First-principles data

1. rhombohedral CsPCl6 (space group R-3m): r2SCAN+rVV10 electron effective mass 0.96 m_0
2. monoclinic Ca2In4Bi3 (space group C2/m): r2SCAN+rVV10 D_calc 7.60 g cm⁻³
3. monoclinic Rb4RuO5 (space group C2): r2SCAN shifted to the HSE06 gap zero-frequency electronic refractive index 1.88, ε∞ 3.52, 589 nm refractive index 1.97, long-wavelength Δn 0.171, birefringence at 589 nm 0.260, photon energy at which the direct absorption coefficient reaches 1 μm⁻¹ 2.66 eV
4. tetragonal Y2HfIr4Ga3 (space group P-4m2): DFT (r2SCAN) Ga 4s PDOS per atom integrated over occupied states 1.1, mean energy of the filled gallium 4s states measured from the Fermi level -7.30 eV, Ga 4p PDOS per atom integrated over occupied states 2.3, mean energy of the filled gallium 4p states measured from the Fermi level -3.36 eV
5. Ti6Zn5In (space group Immm): DFT (r2SCAN) cell volume per atom 16.0 Å^3/atom
6. tetragonal Tl2HgSnTe4 (space group I-42m): r2SCAN+rVV10 bulk modulus 27 GPa
7. SrLa2In9 (space group P4/mmm): DFT (r2SCAN) Re εr at 633 nm wavelength -21, ε2 at 633 nm 20
8. Sc4C2ON (space group I-4m2): DFT (r2SCAN) Sc 3d PDOS per atom integrated over occupied states 1.6, mean energy of the filled scandium 3d states measured from the Fermi level -2.29 eV, C 2p PDOS per atom integrated over occupied states 3.4, mean energy of the filled carbon 2p states measured from the Fermi level -1.29 eV, O 2p PDOS per atom integrated over occupied states 5.0, mean energy of the filled oxygen 2p states measured from the Fermi level -4.75 eV
9. tetragonal CaMg6VO8 (space group P4/mmm): hybrid DFT (HSE06) largest sphere-integrated V moment magnitude 2.23 Bohr magnetons
10. monoclinic NbMnNi4 (space group C2/m): DFT (r2SCAN) normalized volume derivative of the magnetic moment, (V/M)(dM/dV) 0.92, bulk modulus under hydrostatic loading 189 GPa
11. hexagonal Nb2RuZn3 (space group P63/mmc): DFT (r2SCAN) density of electronic states at εF 0.73 per eV per atom
12. monoclinic Rb2Tl3InCl6 (space group C2/m): r2SCAN+rVV10 electron density-of-states effective mass 0.83 m_0, conduction band effective density of states Nc at room temperature 1.9e+19 per cm³, E_CB2 − E_CB1 0.51 eV, mh* 0.77 m_0, density-of-states mass md* for holes 1.7 m_0, Nv at room temperature 5.7e+19 per cm³